First-principles data

HSE06 gives orthorhombic Li4MgO3 (Ibca) a theoretical smallest direct band-gap energy E_g,dir of 5.99 eV, a ρ_calc of 2.29 g cm⁻³ and a ΔE vs. competing phases of 27 meV/atom.

DD-RSH-CAM with spin-orbit coupling gives chalcopyrite CdSnP2 (I-42d) a theoretical difference between the lowest direct and fundamental band gaps (E_dir − E_g) in DD-RSH-CAM of 0.00 eV.